Task: estimate the PBEsol on HSE06 geometries result for the point defect Cu<sub>Si</sub> in 4H-silicon carbide (P6<sub>3</sub>mc) (4H polytype, charge 0, spin 3/2, on the hexagonal site of Si, about C3v symmetry, nucleus: C with 4 Si at 1.88 to 1.89 Å, 4.76 Å from the atom with the most spin, mean of 6 alike).
Answer: carbon-13 contact hyperfine coupling 3.05 MHz, ¹³C anisotropic hyperfine parameter b (A∥ = a + 2b) 1.63 MHz and net unpaired spin inside the atomic Voronoi polyhedron 0.045 electrons